{"formula": "FeMnO6Y2", "sg": "P21/c", "case": "start: r²SCAN+U", "xc": "G0W0@r2SCAN+U with spin-orbit coupling", "G0W0(r2SCAN+U) quasiparticle gap including SOC [eV]": 2.17, "energy separation between spin-up and spin-down CBMs from one-shot GW on r2SCAN+U with spin-orbit interaction [eV]": 0.00}
{"formula": "FeO3Ti", "sg": "P-1", "case": "start: r²SCAN+U", "xc": "G0W0@r2SCAN+U with spin-orbit coupling", "G0W0(r2SCAN+U) quasiparticle gap including SOC [eV]": 1.80, "energy separation between spin-up and spin-down CBMs from one-shot GW on r2SCAN+U with spin-orbit interaction [eV]": 0.00}
{"formula": "FeLi4Ni3O16P4", "sg": "Pm", "case": "start: r²SCAN+U", "xc": "G0W0@r2SCAN+U with spin-orbit coupling", "G0W0(r2SCAN+U) quasiparticle gap including SOC [eV]": 4.14, "energy separation between spin-up and spin-down CBMs from one-shot GW on r2SCAN+U with spin-orbit interaction [eV]": 0.08}
{"formula": "spinel MnFe2O4", "sg": "Fd-3m", "case": "start: r²SCAN+U", "xc": "spin-polarised G0W0@r2SCAN+U (with PBEsol+U's spin-orbit coupling added)", "G0W0(r2SCAN+U) quasiparticle gap including SOC [eV]": 1.81, "energy separation between spin-up and spin-down CBMs from one-shot GW on r2SCAN+U with spin-orbit interaction [eV]": 2.10, "lowest unoccupied d level relative to the conduction band minimum from G₀W₀ on top of r²SCAN+U including spin-orbit coupling [eV]": 0.00}
{"formula": "CrLi3O4", "sg": "Pmn21", "case": "start: r²SCAN+U", "xc": "G0W0@r2SCAN+U with spin-orbit coupling", "G0W0(r2SCAN+U) quasiparticle gap including SOC [eV]": 2.65, "energy separation between spin-up and spin-down CBMs from one-shot GW on r2SCAN+U with spin-orbit interaction [eV]": 0.74}